compound; functional; interfacial energy per unit area (γ_int) [J m⁻²]
Y3Si5 on Si(001), with segregated Mg; r²SCAN; 1.01
InGaP2(001) covered by ZrSi2; r²SCAN; -0.55